Calculated properties

compound & space group & functional & result \\
\hline
orthorhombic LiMgIrO$_4$ & Imma & r2SCAN & magnitude of e²qQ/h at the Mg site 2.82 MHz; highest Mg NQR frequency 0.764 MHz \\
cubic Cs$_3$(NH$_3$)$_4$H$_3$ & I$\bar{4}$3d & r2SCAN & magnitude of e²qQ/h at the N site 3.43 MHz; highest N NQR frequency 2.57 MHz \\
RbLiPtBr6 & P312 & r²SCAN+rVV10 & magnitude of e²qQ/h at the Li site 0.023 MHz; highest Li NQR frequency 0.011 MHz; V$_{zz}$(Br) 56.9 ×10²¹ V/m²; asymmetry parameter η of the Br EFG tensor 0.16; magnitude of e²qQ/h at the Br site 425 MHz; highest Br NQR frequency 213 MHz \\
triclinic RbBiCuBr$_6$ & P1 & r²SCAN+U+rVV10 & magnitude of e²qQ/h at the Bi site 166 MHz; highest Bi NQR frequency 25.3 MHz; V$_{zz}$(Cu) 13.3 ×10²¹ V/m²; asymmetry parameter η of the Cu EFG tensor 0.88; magnitude of e²qQ/h at the Cu site 70.7 MHz; highest Cu NQR frequency 39.7 MHz \\
rhombohedral Sc$_4$Pd$_2$Zn & R$\bar{3}$m & r2SCAN & magnitude of e²qQ/h at the Zn site 0.602 MHz; highest Zn NQR frequency 0.181 MHz \\
NiSbBO5 & C2/c & r²SCAN+U & magnitude of e²qQ/h at the Sb site 72.4 MHz; highest Sb NQR frequency 19.2 MHz; V$_{zz}$(B) 0.21 ×10²¹ V/m²; asymmetry parameter η of the B EFG tensor 0.34; magnitude of e²qQ/h at the B site 0.206 MHz; highest B NQR frequency 0.105 MHz \\
rhombohedral Ni$_2$CuGe$_4$ & R$\bar{3}$m & r2SCAN & magnitude of e²qQ/h at the Cu site 27.3 MHz; highest Cu NQR frequency 13.6 MHz \\
SrZn2Ge2 & I4/mmm & r2SCAN & magnitude of e²qQ/h at the Zn site 9.09 MHz; highest Zn NQR frequency 2.73 MHz; V$_{zz}$(Ge) -11.7 ×10²¹ V/m²; asymmetry parameter η of the Ge EFG tensor 0.00; magnitude of e²qQ/h at the Ge site 55.4 MHz; highest Ge NQR frequency 9.24 MHz \\
tetragonal Mn$_2$CoPtN & P4/mmm & r2SCAN & magnitude of e²qQ/h at the Co site 39.3 MHz; highest Co NQR frequency 8.35 MHz; V$_{zz}$(N) -1.05 ×10²¹ V/m²; asymmetry parameter η of the N EFG tensor 0.86; magnitude of e²qQ/h at the N site 0.519 MHz; highest N NQR frequency 0.501 MHz \\
Ti4ScBiBa4O15 & Cmmm & r2SCAN & magnitude of e²qQ/h at the Sc site 27.3 MHz; highest Sc NQR frequency 5.72 MHz \\
NaTl3In2Br6 & C2/m & r²SCAN+rVV10 & magnitude of e²qQ/h at the In site 20.8 MHz; highest In NQR frequency 3.24 MHz \\
Rb(NH3)2Se & C2/c & r²SCAN+rVV10 & magnitude of e²qQ/h at the N site 3.71 MHz; highest N NQR frequency 2.91 MHz; V$_{zz}$(Se) 53.9 ×10²¹ V/m²; asymmetry parameter η of the Se EFG tensor 0.28 \\